Simulation summary

Compound & Space group & Method & net magnetization [μ_B/atom] \\
\hline
CrPd₁₂Al₃ & P4/mmm & r2SCAN meta-GGA & 0.00 \\
CoNi9Cu2 & P4/mmm & r2SCAN meta-GGA & 0.65 \\
MnCr₂SbO₈ & Cmmm & r2SCAN+U & 0.17 \\
NiMnTe₆ & R-3 & r2SCAN meta-GGA & 0.00 \\
Y4InSi & P21/m & r2SCAN meta-GGA & 0.13 \\
Ca₂Co₁₂As₇ & P-6 & r2SCAN meta-GGA & 0.39 \\
SrCoTaO5 & C2/c & r2SCAN+U & 0.00 \\
Ni6CuZn & P-6m2 & r2SCAN meta-GGA & 0.41 \\
Mg₄IrIn & C2/c & r2SCAN meta-GGA & 0.00 \\
Na4U3NpN8 & R-3m & r2SCAN meta-GGA & 0.31 \\
Y₄IrTe & Pnma & r2SCAN meta-GGA & 0.07 \\
Ni₇RhPt₂ & P-1 & r2SCAN meta-GGA & 0.67 \\
CaCoTeO₆ & C2 & r2SCAN+U & 0.11 \\
Li₂MnGe₃O₈ & R-3m & r2SCAN+U & 0.00 \\
YBi₃Ru₄O₁₄ & R-3m & r2SCAN meta-GGA & 0.01 \\
HfNi₁₅Sb₄ & P4/mmm & r2SCAN meta-GGA & 0.05 \\
Tl₃InU₂Se₆ & C2/m & r2SCAN+rVV10 & 0.00 \\
RbHfH₂Cl₈ & P-1 & r2SCAN+rVV10 & 0.08 \\
AmZr₂F₁₁ & Ibam & r2SCAN meta-GGA & 0.43 \\
BaFe₂In₉ & P6/mmm & r2SCAN meta-GGA & 0.00 \\
Sr₂CaRh₃O₈ & R3m & r2SCAN meta-GGA & 0.00 \\
Rb3NbF6 & P-1 & r2SCAN meta-GGA & 0.20 \\
Y₂AmF₈ & C2/m & r2SCAN meta-GGA & 0.64 \\
monoclinic Na₃FeF₆ & - & r2SCAN+U & 0.00 \\